BaSeBr in Immm was studied in MS2 (remark: doubtful: it includes the strain energy of another functional's geometry), where its ΔEf equals -1.99 eV/atom.

monoclinic Ti2Ge2O7 in C2/m (constrained to the Ti2Si2O7 lattice) was studied in MACE-MPA-0 (machine-learned potential), where its min. optical phonon freq. at Γ (imag. as negative) equals -139.9 cm⁻¹.

Within HSE06, rhombohedral Ga7P3As2Sb2 in R3m (+1.2% shear, axes [11-20] and [0001]) is found to have a calculated minimum direct band gap of 0.312 eV, a ΔE vs. the undeformed cell of 0.430 meV/atom and a σ_shear of 0.489 GPa.

Within r²SCAN, rhombohedral CaSr3N2F2 in R-3m is found to have a highest zone-center phonon frequency of the computed cell of 481.9 cm⁻¹.

AgAlSnTe4 in I-4 was studied in r²SCAN, where its ΔEf equals -0.33 eV/atom.

orthorhombic Pb4CaS5 in Immm was studied in PET-OMAD-S (machine-learned potential), where its min. optical phonon freq. at Γ (imag. as negative) equals 38.37 cm⁻¹.

Within HSE06, W2B in I4/mcm (+0.75% biaxial strain in the (110) plane) is found to have a DOS within ~0.2 eV of EF of 0.434 states/eV per atom.

hexagonal NaBrF2 in P63/mmc was studied in r²SCAN, where its min. optical phonon freq. at Γ (imag. as negative) equals -42.87 cm⁻¹, its orientationally averaged electronic relative permittivity εr,∞ equals 2.361 and its static refractive index n(0) averaged over directions equals 1.537.

WRuNi2 in I4/mmm was studied in WC, where its DOS within ~0.2 eV of EF equals 1.104 states/eV per atom and its avg. Fermi velocity vF equals 2.441 10⁵ m/s.

cubic Cd4Te3O in P-43m was studied in LAK (remark: doubtful: it includes the strain energy of another functional's geometry), where its ΔEf equals -0.66 eV/atom.

Within PBEsol, Mg2TiO4 in P-3m1 is found to have a min. optical phonon freq. at Γ (imag. as negative) of 90.00 cm⁻¹, an orientationally averaged electronic relative permittivity εr,∞ of 3.513, a static refractive index n(0) averaged over directions of 1.874 and a refractive index difference ne − no of 0.068. In experiments on Mg2TiO4 (cubic, Fd-3m), the refractive index is 1.959 (at 589 nm).

monoclinic CaCO3 in C2/m was studied in HSE06, where its ΔEf equals -2.30 eV/atom. Experiment gives CaCO3 (R-3c) a formation enthalpy of -1206.9 kJ/mol (298 K).

orthorhombic NbTaGe in Fmmm (uniaxial [001] strain of +2%) was studied in PBEsol (remark: without LO-TO splitting), where its highest Γ-point phonon frequency equals 305 cm⁻¹.

Cd6SeTe5 in R3 was studied in LDA, where its calculated minimum direct band gap equals 0.542 eV.

Within HSE06, rhombohedral LaNa2KI6 in R3 is found to have a calculated minimum direct band gap of 4.635 eV.

SrV2PdSe8 in P-3 was studied in r²SCAN, where its effective mass of electrons equals 0.58 m₀.